Computed values

Calculations on the pre-reactive complex for the oxidative addition reaction RhCl3 + Si2H6 → Rh(SiH3)2Cl3 in the gas phase (S = 0) with ωB97X-D3(BJ) yield a Rh-H distance (additional bond between the two reactants) of 1.81 Å, a Rh-H Mayer bond order (additional bond between the two reactants) of 0.30 and a total Hirshfeld charge on the first reactant's atoms of -0.21 e.